DFT results

- amorphous form of InGaZnO$_4$, O atom (bonded to 1 In, 1 Ga and 2 Zn; 3.07 Å from the defect) at an O vacancy (charge +2; the missing O was bonded to 1 In, 2 Ga and 1 Zn; nearest metals Ga at 2.3 Å, In at 2.4 Å, Ga at 2.5 Å, Ga at 2.8 Å and Zn at 2.9 Å): LAK on r²SCAN geometries (remark: such values missed their lab check; a learned potential made the glass) ¹⁷O NMR quadrupolar coupling parameter C_Q 2.90 MHz